Calculated properties

## Al2S3 (I41md), on the lattice of Al2Se3
DFT-HSE06 results
⟨d_NN⟩: 2.266 Å
avg. 1NN shell distance (S site): 2.320 Å

## monoclinic TaMo2W3Al2 (C2), -1.5% biaxial strain in the (001) plane, other dimensions held
DFT-r2SCAN results
⟨d_NN⟩: 2.542 Å
smallest first-neighbour distance of molybdenum: 2.456 Å
distance from Mo to its farthest first-shell neighbor: 3.062 Å

## orthorhombic BaSrAgCuO4 (Pmmm), +2.4% shear strain between [100] and [001]
DFT-r2SCAN results
⟨d_NN⟩: 2.147 Å
smallest first-neighbour distance of silver: 2.194 Å
distance from Ag to its farthest first-shell neighbor: 2.194 Å

## trigonal W3ZrS7Te (P3m1), +1.6% biaxial strain in the (0001) plane, other dimensions held
r2SCAN+D3(BJ) results
⟨d_NN⟩: 2.487 Å
smallest first-neighbour distance of sulfur: 2.427 Å
distance from S to its farthest first-shell neighbor: 2.527 Å

## H3CdSBr3 (P1), on the lattice of H3CdSI3
rev-vdW-DF2 results
⟨d_NN⟩: 1.880 Å
Br-site bond length averaged over the 2 nearest neighbours: 2.467 Å

## Sn2GeSe6, sheet, +0.5% biaxial strain in its plane
DFT-r2SCAN results
⟨d_NN⟩: 2.640 Å
vertical distance between the top and bottom atoms: 3.184 Å
smallest first-neighbour distance of tin: 2.697 Å
distance from Sn to its farthest first-shell neighbor: 2.733 Å

## trigonal InAlB2P4 (P3m1), -4.5% biaxial strain in the (0001) plane, other dimensions held
DFT-r2SCAN results
⟨d_NN⟩: 2.090 Å
smallest first-neighbour distance of boron: 1.936 Å
distance from B to its farthest first-shell neighbor: 2.065 Å

## MgGeIn2O5 (P3m1), on the lattice of CdGeIn2O5
r2SCAN+rVV10 results
⟨d_NN⟩: 2.192 Å
Mg-site bond length averaged over the 6 nearest neighbours: 2.224 Å